{"compound": "CaSbF6", "space_group": "R-3", "method": "r2SCAN", "occupation n_5s per Sb atom": 1.3, "centre of gravity of the occupied Sb 5s states with respect to the top of the valence band [eV]": -6.98, "occupation n_5p per Sb atom": 0.9, "centre of gravity of the occupied Sb 5p states with respect to the top of the valence band [eV]": -7.24, "occupation n_2p per F atom": 5.7, "centre of gravity of the occupied F 2p states with respect to the top of the valence band [eV]": -5.35}
{"compound": "KIrAsO6", "space_group": "P312, trigonal", "method": "r2SCAN", "average Bader volume of K [Å3]": 20.6, "average Bader volume of Ir [Å3]": 11.0, "average Bader volume of As [Å3]": 6.1, "average Bader volume of O [Å3]": 14.6}